interstitial B at the coincidence interface of Si-terminated NiSi2(111) with Ta-terminated WC-type TaN(0001), one solute atom per 0.88 nm², matched at 7:12 surface cells, rotated by 10.9°, TaN strained by -1% and -1% | r2SCAN (remark: not checked against measurements; an idealized interface, with no sites tried inside the TaN) | segregation energy of the most favorable segregation site, with respect to an interstitial site in bulk NiSi2 (negative for binding) -3.44 eV